Computed values

[HSE06@PBE] GaAlAsSb (11-20) surface (space group #160), 10.6 Å thick film: calculated band gap = 1.07 eV
[PBE] zinc metastannate (ZnSnO₃) (space group #12) (remark: doubtful): hole mass (harmonic mean over directions) = 3.040 m_e
[PBE] BaPbSSe (space group #160), calcium incorporated on the barium sublattice, 1 in every 7 substituted: lattice constant a = 4.484 Å, lattice constant c = 21.69 Å, mean distance from the doped site to its 6 nearest neighbours = 2.998 Å, change in volume per atom = -1.603 %
[r2SCAN] LiSc₂Pt (space group #225), yttrium incorporated on the scandium sublattice, 1 in every 16 substituted: lattice constant a = 6.619 Å, mean distance from the doped site to its 8 nearest neighbours = 2.933 Å, change in volume per atom = 1.424 %
[PBE] Sc2AlAs3 (space group Immm), (001) surface, 5.7 Å film: surface energy = 1.26 J/m2
[RPBE] Ta₆CN₅ (010) surface (space group #38), 4.6 Å thick film: density of states within about 0.2 eV of the Fermi level = 1.038 states/eV per atom
[PBE] ordered Ta₀.₂₅Nb₀.₇₅Al₃ (space group #47), vanadium incorporated on the niobium sublattice (site 2 of 2), 1 in every 6 substituted: lattice constant a = 3.842 Å, lattice constant b = 7.687 Å, lattice constant c = 8.581 Å, mean distance from the doped site to its 12 nearest neighbours = 2.797 Å, change in volume per atom = -0.904 %
[PBEsol] TiRuO₄ (100) surface (space group #65), 6.5 Å thick film: magnetic moment = 0.29 μB/atom
[PBEsol] CdZn₄SSe₄ (100) surface (space group #44), 6.0 Å thick film: mean distance to the nearest neighbour = 2.373 Å, distance between the film's outermost nuclei = 4.349 Å, shortest distance between two atoms = 2.249 Å
[PBEsol] ordered Cd₀.₅Zn₀.₅Se (11-20) surface (space group #156), 4.1 Å thick film: surface energy = 0.27 J/m2
[PBE] TiNbN₂ (11-20) surface (space group #187), 5.9 Å thick film: density of states within about 0.2 eV of the Fermi level = 0.509 states/eV per atom, spin polarisation near the Fermi level = 26.80 %, largest spin moment on one atom = 0.273 μB
[PBE+D3(BJ)] BiSb₅Se₃Te₆ (space group #8), two-dimensional crystal, 1 ML: hole mass (harmonic mean over directions) = 0.228 m_e